## CuNpCl6 in C2/m
r2SCAN+U+rVV10 results
nearest neighbours (Cu–Cl): 2.33 Å
nearest neighbours (Np–Cl): 2.53 Å

## Sc₄SbAsTe₂ in P2/m, #10
r²SCAN results
nearest neighbours (Sc–As): 2.72 Å
nearest neighbours (Sc–Sb): 2.86 Å
nearest neighbours (Sc–Te): 2.94 Å